HSE predicts that tetragonal Zr-Ru-Pd-Ga compound ZrRuPdGa (I4̄m2) has a density of electronic states g(E) within roughly 0.2 eV on either side of the Fermi level of 0.231 states/eV per atom and an average band velocity magnitude at E_F of 7.975 10⁵ m/s.
r²SCAN gives orthorhombic potassium sodium palladium selenide KNaPdSe₂(110) (Cmc2₁) (10.7 Å thick) an EA of 3.6 eV.